Calculated properties

At the DFT-PBEsol level, MgCu₃ (#59) (remark: doubtful) shows a n at 589 nm of 0.892.